Q: What does ωB97X-D3(BJ) give for the gas-phase addition pathway from WO₂Cl₂ + HCHO to W(HCOO)(OH)Cl₂?
A: The first reactant's Hirshfeld charge on tungsten is 0.78 e, the r(H-C) for the reacting bond of reactant 2 is 1.12 Å and the Mayer bond order in reactant 2 of the H–C bond involved in the reaction is 0.94.

Task: estimate the ωB97X-D3(BJ) result for the gas-phase oxidative addition WCp2 + Si2H6 → W(SiH3)2Cp2.
Answer: first reactant's Hirshfeld charge on tungsten 0.20 e, Si-Si bond length (reacting bond, second reactant) 2.33 Å, Mayer bond order (MBO) of the second reactant's reacting Si–Si bond 0.95 and Hirshfeld charge of the reacting Si atom in the second reactant 0.2 e

Task: estimate the ωB97X-D3(BJ) result for the homogeneous gas reaction in which W(CO)₅ oxidatively adds Si₂H₆ to afford W(SiH₃)₂(CO)₅.
Answer: first reactant's Hirshfeld charge on tungsten 0.13 e, Si-Si bond length (reacting bond, second reactant) 2.33 Å, Mayer bond order (MBO) of the second reactant's reacting Si–Si bond 0.95 and Hirshfeld charge of the reacting Si atom in the second reactant 0.2 e

Task: estimate the ωB97X-D3(BJ) result for the gas-phase addition pathway from WO₂Cl₂ + HI to WO(OH)Cl₂I.
Answer: first reactant's Hirshfeld charge on tungsten 0.78 e, r(H-I) for the reacting bond of reactant 2 1.61 Å and Mayer bond order in reactant 2 of the H–I bond involved in the reaction 0.99

Task: estimate the ωB97X-D3(BJ) result for the gas-phase addition pathway from WOCl₄ + HCl to W(OH)Cl₅.
Answer: first reactant's Hirshfeld charge on tungsten 0.69 e, r(H-Cl) for the reacting bond of reactant 2 1.28 Å and Mayer bond order in reactant 2 of the H–Cl bond involved in the reaction 0.99

Task: estimate the ωB97X-D3(BJ) result for the gas-phase addition WOCl4 + SiH4 → WH(SiH3O)Cl4.
Answer: first reactant's Hirshfeld charge on tungsten 0.69 e, r(Si-H) for the reacting bond of reactant 2 1.48 Å, Mayer bond order in reactant 2 of the Si–H bond involved in the reaction 0.96 and charge on the silicon centre in the second reactant by Hirshfeld partitioning 0.29 e

Q: What does ωB97X-D3(BJ) give for the gas-phase addition pathway from WOF₄ + CH₃OH to W(CH₃O)(OH)F₄?
A: The first reactant's Hirshfeld charge on tungsten is 1.01 e, the r(H-O) for the reacting bond of reactant 2 is 0.96 Å and the Mayer bond order in reactant 2 of the H–O bond involved in the reaction is 0.98.

Task: estimate the ωB97X-D3(BJ) result for the gas-phase addition pathway from WOCl₄ + H₂O to W(OH)₂Cl₄.
Answer: first reactant's Hirshfeld charge on tungsten 0.69 e, r(H-O) for the reacting bond of reactant 2 0.96 Å and Mayer bond order in reactant 2 of the H–O bond involved in the reaction 1.00